Simulation summary

crystal	system	method	remark	result
non-crystalline Si$_{3}$N$_{4}$ with 4.3 surface NH$_{2}$ and 4.3 surface NH per square nanometer	reaction [C5H7O2]* + WF6 → F* + [C5H7O2]WF5 at a full inhibitor layer of acetylacetone (enol) (bound by Hacac + NH2* → C5H7O2* + NH3; 3.4 per nm²), 1.16 nm² cell	optB88-vdW//r2SCAN+rVV10	not checked against measurements; a higher saddle may lie on the way; an unconfirmed saddle; its edge-sharing tetrahedra may be unusually reactive; one patch of a glass that a learned potential made; the slab has a lower form	E$_{TS}$ − E(separated reactants) 2.59 eV; activation barrier from the adsorbed state 3.04 eV
amorphous Al2O3 with 7.2 OH per nm²	reaction O-H* + MoCl5 → O-MoCl4* + HCl at a full inhibitor layer of hexafluoroacetylacetone (enol) (bound by Hhfac + OH* → C5HO2F6* + H2O; 2.7 per nm²), 1.11 nm² cell	r2SCAN+rVV10	not checked against measurements; one patch of a glass that a learned potential made; the slab has a lower form	E$_{TS}$ − E(separated reactants) 1.61 eV; activation barrier from the adsorbed state 2.11 eV; change in transition-state energy on inhibition, inhibited minus uninhibited, most favourable site on each surface 2.93 eV; reaction energy to the adsorbed products, relative to the separated reactants 1.16 eV; reaction energy to the fully separated products, referenced to the separated reactants 0.79 eV
amorphous SiO2 with 4.1 OH per nm²	reaction Mo(CO)6 → Mo(CO)5* + CO at a full inhibitor layer of trimethoxy(phenyl)silane (bound by SiPh(OMe)3 + H* → SiC8H11O2* + CH4O; 2.1 per nm²), 1.45 nm² cell	optB88-vdW//r2SCAN+rVV10	not checked against measurements; from a constrained structure, not a true saddle; one patch of a glass that a learned potential made; the slab has a lower form	E$_{TS}$ − E(separated reactants) 1.13 eV; activation barrier from the adsorbed state 1.95 eV; change in transition-state energy on inhibition, inhibited minus uninhibited, most favourable site on each surface 0.99 eV
clean TiN(100) surface	reaction [C6H5N]H* + Mo(NtBu)2(NMe2)2 → [C6H5N]Mo(NtBu)2(NMe2)* + HNMe2 (Mo(NtBu)2(NMe2)2 = bis(tert-butylimido)bis(dimethylamido)molybdenum) at a full inhibitor layer of aniline (bound by aniline → C6H6N* + ½ H2; 4.5 per nm²), less one molecule per cell,, 1.78 nm² cell	rev-vdW-DF2//r2SCAN+rVV10	not checked against measurements; an unconfirmed saddle	E$_{TS}$ − E(separated reactants) 1.02 eV; activation barrier from the adsorbed state 1.65 eV
bare Cu(111) slab	reaction Ru(tmm)(CO)3 → Ru(CO)3* + tmm* (Ru(tmm)(CO)3 = tricarbonyl(trimethylenemethane)ruthenium) at a full inhibitor layer of butylamine (bound by BuNH2 → C4H10N* + ½ H2; 6.1 per nm²), 1.48 nm² cell	r2SCAN+rVV10	not checked against measurements; a surface atom is drawn up, over an unknown barrier; from a constrained structure, not a true saddle; its electronic state is in doubt	E$_{TS}$ − E(separated reactants) 3.23 eV; activation barrier from the adsorbed state 3.54 eV; change in transition-state energy on inhibition, inhibited minus uninhibited, most favourable site on each surface 3.76 eV
bare W(110) slab	reaction Hf(MeCp)2Me(OMe) → Hf(MeCp)2(OMe)* + Me* (Hf(MeCp)2Me(OMe) = methoxo(methyl)bis(methylcyclopentadienyl)hafnium) at a full inhibitor layer of butanal (bound by butanal → C4H7O* + ½ H2; 4.0 per nm²), 1.48 nm² cell	r2SCAN+rVV10	not checked against measurements; an unconfirmed saddle	E$_{TS}$ − E(separated reactants) 1.99 eV; activation barrier from the adsorbed state 2.76 eV; change in transition-state energy on inhibition, inhibited minus uninhibited, most favourable site on each surface 5.07 eV
amorphous HfO$_{2}$ with 6.7 OH/nm²	reaction O-H* + HfCp(NMe2)3 → O-Hf(C5H5)(NMe2)2* + HNMe2 (HfCp(NMe2)3 = (cyclopentadienyl)tris(dimethylamido)hafnium) at a full inhibitor layer of butyl(dimethylamino)dimethylsilane (bound by SiMe2(nBu)(NMe2) + H* → SiC6H15* + C2H7N; 2.5 per nm²), 1.19 nm² cell	optB88-vdW//r2SCAN+rVV10	not checked against measurements; from a constrained structure, not a true saddle; one patch of a glass that a learned potential made	E$_{TS}$ − E(separated reactants) 5.40 eV; activation barrier from the adsorbed state 6.46 eV; change in transition-state energy on inhibition, inhibited minus uninhibited, most favourable site on each surface 7.13 eV
bare Co(0001) slab	reaction [C5H14NSi]* + HfCl4 → Cl* + [C5H14NSi]HfCl3* at a full inhibitor layer of (dimethylamino)trimethylsilane (bound by SiMe3(NMe2) → SiC5H14N* + ½ H2; 2.0 per nm²), 1.47 nm² cell	rev-vdW-DF2//r2SCAN+rVV10	not checked against measurements; the top may be a constrained point on the way into the layer	E$_{TS}$ − E(separated reactants) -0.39 eV
bare Ru(0001) slab	reaction HfCp(NMe2)3 → Hf(C5H5)(NMe2)2* + NMe2* (HfCp(NMe2)3 = (cyclopentadienyl)tris(dimethylamido)hafnium) at a full inhibitor layer of 2,2,6,6-tetramethyl-3,5-heptanedione (enol) (bound by Hthd → C11H19O2* + ½ H2; 1.9 per nm²), 1.57 nm² cell	optB88-vdW//r2SCAN+rVV10	not checked against measurements; from a constrained structure, not a true saddle; the inhibitors move aside, over an unknown barrier	E$_{TS}$ − E(separated reactants) 3.42 eV; activation barrier from the adsorbed state 4.30 eV; change in transition-state energy on inhibition, inhibited minus uninhibited, most favourable site on each surface 5.13 eV
bare Mo(110) slab	reaction Hf(NMe2)4 → C8H23HfN4* + H* (by C-H scission; Hf(NMe2)4 = tetrakis(dimethylamido)hafnium) at a full inhibitor layer of 3-hexyne (bound by hexyne → C6H9* + ½ H2; 3.3 per nm²), 1.54 nm² cell	r2SCAN+rVV10	not checked against measurements	E$_{TS}$ − E(separated reactants) 1.51 eV; activation barrier from the adsorbed state 2.28 eV; change in transition-state energy on inhibition, inhibited minus uninhibited, most favourable site on each surface 4.76 eV
hydroxylated m-ZrO$_{2}$($\bar{1}$11) slab carrying 4.5 bridging OH per nm²	reaction O-H* + Ru(EtCp)2 → O-Ru(EtCp)* + EtCpH (Ru(EtCp)2 = bis(ethylcyclopentadienyl)ruthenium) at a full inhibitor layer of 3-hexyne (bound by hexyne + H* → C6H11*; 3.0 per nm²), 1.33 nm² cell	r2SCAN+rVV10	not checked against measurements; from a constrained structure, not a true saddle	E$_{TS}$ − E(separated reactants) 4.98 eV; activation barrier from the adsorbed state 5.66 eV; change in transition-state energy on inhibition, inhibited minus uninhibited, most favourable site on each surface 4.19 eV
hydrogenated amorphous silicon carbonitride (SiCN:H) with 21% H (modelled as Si46N32C26H28)	reaction Si-H + HF → Si-F + H2 of one molecule with one Si-H bond, at one 1.49 Å bond picked for a low transition state, with the attacked Si bonded to 1 H, 1 N and 2 C, and the leaving H to 1 Si	r2SCAN on r2SCAN+rVV10 geometries	barely checked against measurements; the glass is a bond-switching model; other bonds change too; this glass's gap and easiest reactions may be those of defects; probably about 0.2 eV too low, to judge by coupled cluster on molecules; the highest of 2 saddles; a higher saddle may lie on the way	transition-state energy relative to the gas-phase molecule and pristine glass 0.42 eV; barrier height from the molecule's lowest-energy configuration adjacent to the bond 0.73 eV
otherwise H-covered GaN(0001)	reaction SiH2(g) + NH2* → NH(SiH3)* (insertion in a surface bond) at a surface Ga atom, H on three top atoms in four, a neighbouring Ga bears H, 1.05 nm² cell	HSE06-D3(BJ)//r2SCAN+rVV10	not checked against measurements; a higher saddle may lie on the way; a structure isn't fully relaxed; the surface rearranged as it relaxed	saddle-point energy relative to the separated reactants -0.65 eV
amorphous Hf2Si2O5N2	reaction Hf-N + H2O → Hf-OH + H-N of one molecule with one Hf-N bond, at one 2.08 Å bond picked as typical, with the attacked Hf bonded to 5 O and 2 N, and the leaving N to 1 Si and 2 Hf at angles of 106° and 122° to the bond	r2SCAN on r2SCAN+rVV10 geometries	barely checked against measurements; a learned potential made the glass; other bonds change too; probably about 0.2 eV too low, to judge by coupled cluster on molecules; the search is unsure in glasses with a metal; the attacked bond doesn't fully break	transition-state energy relative to the gas-phase molecule and pristine glass 1.06 eV
borosilicate glass with four B to 15 Si (modelled as Si30B8O72)	reaction B-O + H2O → B-OH + H-O of one molecule with one B-O bond, lowest found in a search over such bonds	r2SCAN on r2SCAN+rVV10 geometries	barely checked against measurements; the glass is a bond-switching model; probably about 0.2 eV too low, to judge by coupled cluster on molecules	transition-state energy relative to the gas-phase molecule and pristine glass 0.44 eV